First-principles data

hydroxylated α-cristobalite SiO2(101) (single silanols, 4.9 OH/nm²), band of the antisymmetric N-C stretch of CH2 bonded to C and N (mixed with the rock of CH3 bonded to C; 3 modes per cell) at the reacting site after the step O-H* + Hf(NEt2)4 → O-Hf(NEt2)3* + HNEt2, cell area 1.6 nm² by PBEsol (remark: not checked against measurements; the product may have lower forms) -> infrared intensity (per cell, field normal to the surface) 25 km/mol